- Si-doped t-ZrO₂ (P42/nmc) with 3.12% cation substitution and 3.12% of O sites vacant, the vacancies left uncompensated, stress-free, one quasi-random Zr31SiO62 cell: DFT-HSE06 (remark: not checked against measurements) shortest lattice parameter of the pseudocubic cell 5.063 angstrom, intermediate pseudocubic lattice constant 5.064 angstrom, largest of the three pseudocubic cell lengths 5.169 angstrom
- orthorhombic Lu₂Au [Pnma], axes b < a < c: DFT-r2SCAN cell parameter a 6.926 angstrom, b 4.826 angstrom, unit-cell edge length c 8.681 angstrom
- gaseous NbF4(NCO)⁺, doublet, cation of: tetrafluoro(isocyanato)niobium: ωB97X-D3(BJ) net atomic charge of niobium in the Hirshfeld scheme 1.30 e, Hirshfeld charge per F atom -0.15 e, Hirshfeld charge on the isocyanato ligand 0.29 e, net Hirshfeld spin population at the Nb site 0.01, per-atom F Hirshfeld spin population 0.00, Hirshfeld spin population on the isocyanato ligand 0.97
- the gas-phase dissociative ionization e⁻ + SnMe3(OAc) → SnMe3⁺ + OAc + 2 e⁻: B2GP-PLYP-D3(BJ)//ωB97X-D3(BJ) (remark: not checked against measurements) reaction threshold energy from thermochemistry at 0 K 10.44 eV
- single rhodium atom on the (100) face of copper, unreacted with the surface: r²SCAN+rVV10 (remark: this method missed its lab check) binding energy relative to the free atom (positive = bound) 4.10 eV
- ligand-exchange equilibrium [Fe(H₂O)₆]³⁺ + C₅HF₆O₂⁻ ⇄ [Fe(C₅HF₆O₂)(H₂O)₄]²⁺ + 2 H₂O in aqueous medium, ligand, in any protonation state: hexafluoroacetylacetonate: r²SCAN-D4/SMD//B3LYP-D4 with no outer waters (remark: the same calculation in ωB97M-V/SMD missed its lab check; the method's mean absolute error on like measurements is 8.8 log units) log10 of the association constant at 25 °C 13.5
- monoclinic (P21/c) HfO2 with Si on 12.5% of the cation sites, with the dopants clustered on neighbouring sites, stress-free, Hf28Si4O64 cell: r²SCAN+rVV10 (remark: the monoclinic phase is strongly distorted) effective coordination number (ECN) of Si 4.8, average bond length of Si 1.746 angstrom, effective coordination number (ECN) of Hf 6.4, average bond length of Hf 2.111 angstrom, effective coordination number (ECN) of O 2.9, average bond length of O 2.034 angstrom
- amorphous SiO₂ with 4.1×10¹⁴ OH/cm², MoO2Cl2 adsorbed on a full inhibitor layer of butylphosphonic acid (bound by BuPO3H2 + OH* → PC4H10O3* + H2O; 3.4 per nm²), less one molecule per cell,, 1.45 nm² cell: transition-state theory on optB88-vdW//r²SCAN+rVV10 (remark: not checked against measurements; one patch of a glass that a learned potential made; the slab has a lower form; with estimated vibrations) Arrhenius activation energy of molecular desorption at 400 °C 1.18 eV, log10 of the molecular desorption rate constant in s⁻¹ at 250 °C 5.9, log10 of the molecular desorption rate constant in s⁻¹ at 400 °C 8.4, log10 of the molecular desorption rate constant in s⁻¹ at 550 °C 10.0
- hcp Ru(101̄1) with an O coverage of 16.2 atoms/nm², randomly deposited and annealed, mean of 2 samples, cut with its top layer 0.34 Å above the next, 105 Å² surface cell: PBEsol + Boltzmann transport (remark: the same calculation in r2SCAN missed its lab check) degree of diffuse electron scattering, 1 - p (0 when purely specular) 0.869, resistivity increase due to surface scattering times film thickness, per surface, for thick films, averaged over the direction of current flow 7.87 μΩ cm nm, surface-scattering contribution to the resistivity–thickness product per surface, thick-film limit, current along [12̄10] 7.24 μΩ cm nm, surface-scattering contribution to the resistivity–thickness product per surface, thick-film limit, current along [101̄2̄] 8.50 μΩ cm nm
- diamond cubic Si, boron–iron complex (B(Si)–Feᵢ), charge +1, spin 2, about Cs symmetry, nucleus: Si with 1 B at 2.14 Å, 3 Si at 2.37 to 2.45 Å and 1 Fe at 2.64 Å, 2.64 Å from the atom with the most spin: PBEsol on HSE06 geometries (remark: the isotropic part lacks core polarization) isotropic part of the ²⁹Si hyperfine tensor -3.71 MHz, axial spin-dipolar term b of the ²⁹Si A-tensor (A∥ = a_iso + 2b) -0.59 MHz
- 4H-SiC, scandium at the carbon position (Sc(C)), 4H polytype, hexagonal (h) C site, charge +1, Sc relaxed off the site, like an interstitial beside a vacancy, no free-carrier scattering, averaged over directions: HSE06 (partly with r²SCAN force constants) + T-matrix and Boltzmann transport (remark: the same calculation in r2SCAN missed its lab check on dopants that give free carriers; the defect's scattering is probably a little low; rough, as it's largely extrapolated to long waves; from a small supercell, whose images affect the defect strongly) lattice thermal conductivity at 300 K for a defect concentration of 1 × 10²¹ cm⁻³ 76.3 W m-1 K-1
- α-AlF3(01-12) at its fivefold site, ligand transfer F* + SiCl2(CH3)2 → Cl* + SiFCl(CH3)2, which hands Cl to a top Al atom (originally bonded to 5 F), 1.92 nm² cell: HSE06-D3(BJ)//r²SCAN+rVV10 (remark: not checked against measurements; the ligand ends on another atom) net reaction energy including product desorption, relative to the separated reactants -0.12 eV, desorption energy of the volatile product 0.92 eV
- layered hexagonal (held flat) GaN with B on 8.33% of the cation sites, clamped to the wurtzite phase's (0001) plane at +1% biaxial strain, one quasi-random Ga44B4N48 cell: DFT-r2SCAN (remark: not checked against measurements) energy above the wurtzite film 439.0 meV per formula unit
- substitutional V on the Ta site in amorphous Ru₅₀Ta₅₀, mean over sites: RPBE on r²SCAN geometries (remark: not checked against measurements; a learned potential made the glass; only 2 sites gave a value; sites were chosen for an easy hop of the host's atom) migration barrier into a neighboring Ta vacancy 0.69 eV
- SiCl₂F₂* → SiClF₂* + Cl* on the Si-terminated C54-TiSi₂(111) surface: harmonic transition-state theory on rev-vdW-DF2 (remark: this method missed its lab check on barriers) log10 k_f(200 °C) in s⁻¹ 5.9, log10 k_f(300 °C) in s⁻¹ 7.0, log10 k_f(400 °C) in s⁻¹ 7.8, log10 of the backward rate constant in site⁻¹ s⁻¹ at 300 °C and unit coverages 2.1, log10 of the reaction probability per gas-surface collision at 300 °C -6.7
- cubic Rh [Fm3̄m], H interstitial at the 60° 1/2⟨110⟩ dislocation, Burgers vector 1/2⟨110⟩, line along ⟨110⟩, glide plane (111), one defect per 8.0 Å of line: DFT-PBEsol (remark: the same calculation in r2SCAN missed its lab check in other metals) E_b to the dislocation, positive if attractive 0.24 eV
- short-circuited Al(111)/wurtzite Al₀.₆₇Sc₀.₃₃N(0001)/Al(111) capacitor, 8 cation planes thick, ordered alloy with zigzag chains of the rarer cation, fcc Al strained to fit the film, abrupt single-domain model, with 1/3 F added for each outermost cation at its top interface: r²SCAN+rVV10 (remark: not checked against measurements; an electrode reconstructed; such voltages were far off in lab checks, mostly with the wrong sign) built-in bias from the top-minus-bottom electron barrier difference at zero electric displacement 0.32 V
- amorphous Si₃N₄ surface with 4.3 NH₂ nm⁻² and 4.3 NH nm⁻², dicarbonyl(cyclopentadienyl)cobalt adsorbed, 1.16 nm² cell: ωB97M-V//r²SCAN+rVV10 (remark: not checked against measurements; one patch of a glass that a learned potential made; the slab has a lower form) molecular adsorption energy (negative if bound) -0.77 eV
- interstitial O in amorphous In-Ga oxide (In:Ga = 2:1), charge -2, as an oxide ion, with O bonded to Ga at 1.82 Å, In at 2.09 Å, In at 2.12 Å: DFT-r2SCAN (remark: a learned potential made the glass) highest harmonic wavenumber of the defect with the host atoms frozen 689 1/cm, Bader partial charge on that oxygen -1.30 e
- the reaction SiClI3* → SiI3* + Cl* on Ni-terminated δ-Ni2Si(100) (axes b < a < c): harmonic transition-state theory on rev-vdW-DF2 (remark: this method missed its lab check on barriers; DFT didn't follow the whole path) log10 k_f(200 °C) in s⁻¹ 11.0, log10 k_f(300 °C) in s⁻¹ 11.2, log10 k_f(400 °C) in s⁻¹ 11.3, log10 of the backward rate constant in site⁻¹ s⁻¹ at 300 °C and unit coverages -1.7, log10 of the reaction probability per gas-surface collision at 300 °C 0.0
- a C dangling bond (backed by three Si) near the interface of SiO2 on the polar faces of 4H-SiC (model 2), 0.9 Å into the 4H-SiC from interface 2, the C face, (000-1), of 4H-SiC against SiO2: DFT-r2SCAN (remark: one site in one model; the same calculation in HSE06 failed its lab check) 0/-1 CTL referenced to the 4H-SiC VBM 1.38 eV
- a-Al₂O₃ with OH coverage of 7.2 nm⁻², surface O atom (bonded to 2 Al, and to O of the adsorbate; 3.3 Å below the adsorbate-free surface's top heavy atom) beside adsorbed atomic O, coverage 0.90 per nm²: r²SCAN ΔSCF on r²SCAN+rVV10 geometries (remark: one small patch, and a learned potential made the glass; the surface is metastable, as it has a lower form; at best metastable, as a reacted form is lower; a bond of the surface opens) initial-state contribution to the substrate-referenced oxygen 1s binding-energy shift 2.05 eV
- gaseous WBr6⁻, doublet, anion of: tungsten hexabromide: ωB97X-D3(BJ) E_ZPE 0.131 eV, lowest harmonic vibrational wavenumber 44 1/cm, highest harmonic vibrational frequency 246 1/cm
- amorphous phase of InGaZnO₄ (270 K/ps quench), O atom (bonded to 1 In and 2 Ga; 2.26 Å from the defect) at an O vacancy (charge +2; the missing O was bonded to 3 In and 1 Ga; nearest metals In at 2.2 Å, In at 2.3 Å, Ga at 2.3 Å, In at 2.7 Å and In at 3.4 Å): DFT-r2SCAN (remark: not checked against measurements; a learned potential made the glass; the structure isn't a minimum in HSE06; without the cell's charged background, about 0.2 eV higher per unit of positive charge; with the core hole its sign may differ) O 1s BE shift (initial state only) vs. mean O BE of the defect-free film 0.63 eV, initial-state O 1s core-level binding energy shift relative to the same atom in the defect-free structure 0.33 eV
- free-standing brookite TiO₂(001) slab with 6 cation layers, indexed on a 9.2 × 5.4 × 5.1 Å cell, with 2 HF taken up on each face per 50 Å² cell: r²SCAN+rVV10 (remark: not checked against measurements) effective coordination number in cation layer 1 from the surface, averaged over both faces 4.8, effective coordination number in cation layer 2 from the surface, averaged over both faces 5.7, effective coordination number in cation layer 3 from the surface, averaged over both faces 5.7
- CHCHCHCHCC* dissociation to CCHCHCHCC* + H* at the (111) surface of molybdenum: RPBE//rev-vdW-DF2 (remark: not checked against measurements) surface reaction energy ΔE, each adsorbate in its own cell -0.52 eV
- reaction Mo((CH3)3CNH)((CH3)3CN)(NH3)* → Mo((CH3)3CNH2)((CH3)3CN)(NH2)* on Mo/N-terminated β-Mo2N(001): harmonic transition-state theory on RPBE//rev-vdW-DF2 (remark: the program warned about an electronic state; further bonds break past the saddle) log10 k_f(200 °C) in s⁻¹ 1.4, log10 k_f(300 °C) in s⁻¹ 3.3, log10 k_f(400 °C) in s⁻¹ 4.7, 300 °C reverse rate constant, log10(k/s⁻¹) 2.9
- cuprite (Cu₂O), molybdenum at the copper position (Mo(Cu)), with the pure elements as reservoirs: DFT-HSE06 (remark: a hybrid suits this metal reservoir poorly; not checked against measurements) formation energy with the Fermi level at midgap 2.61 eV, lowest-formation-energy charge state at midgap 0.00 e, defect formation energy of the +2 charge state for E_F at the valence band edge 1.17 eV, defect formation energy of the +1 charge state for E_F at the valence band edge 1.72 eV, defect formation energy of the 0 charge state for E_F at the valence band edge 2.61 eV, defect formation energy of the -1 charge state for E_F at the valence band edge 4.29 eV
- amorphous InGaZnO_x (In/Ga/Zn molar ratio 3/2/1), Zn atom (bonded to 5 O; 2.40 Å from the defect) at interstitial H (charge +1; as a hydroxyl; nearest metals Zn at 2.4 Å, Ga at 2.5 Å, In at 2.6 Å, In at 2.9 Å and Ga at 3.0 Å): LAK on r²SCAN geometries (remark: such values missed their lab check; a learned potential made the glass) ⁶⁷Zn quadrupolar coupling constant C_Q -25.0 MHz
- B_Se in free-standing monolayer 2H-WSe₂: dielectric-dependent range-separated hybrid r²SCAN q at E_F = E_VBM + E_g/2 -1 e, most positive thermodynamically stable charge 1 e, q_min (stable charge states) -1 e
- 3-atom antimony nucleus on the graphene surface, lowest form found, unreacted with the surface: rev-vdW-DF2 (remark: the same calculation in r2SCAN+rVV10 missed its lab check) −E_form per atom of the adsorbed cluster, relative to isolated adatoms (positive = stable) 1.87 eV, ΔE for detaching one adatom to infinite separation on the surface 2.32 eV, E_bind per atom, free-atom reference (positive = stable) 2.05 eV
- amorphous Ga-Zn oxide (Ga:Zn = 1:2), O atom (neighbours Ga at 1.81 Å (which has 4 O), Zn at 1.93 Å (4 O), Zn at 1.95 Å (4 O); 3.37 Å from the defect) at an O vacancy holding one H (charge -1; as H on metal; the missing O was bonded to 2 Ga and 1 Zn; nearest metals Zn at 1.6 Å, Ga at 1.8 Å, Zn at 3.0 Å, Ga at 3.2 Å and Zn at 3.3 Å): r²SCAN ΔSCF (remark: not checked against measurements; a learned potential made the glass; metals trap two of the electrons, and in HSE06 such forms are almost never as stable as charge +1; without the cell's charged background, about 0.2 eV higher per unit of positive charge) O 1s core-level binding energy shift relative to the O average in the defect-free film 0.20 eV